DFT results

Calculations on DyTiGe3 [P63/mmc] (temperature: melting, phases: both) with ab initio molecular dynamics (r²SCAN, at a learned potential's melting point) yield a volume of the crystal at the calculated melting point, by ab initio dynamics of 20.15 Å³ per atom.